Computed values

According to r2SCAN+rVV10, Sn3TeS2Se3 in P3m1 has an electronic DOS in a window of about ±0.2 eV centered on the Fermi energy of 0.143 states/eV per atom.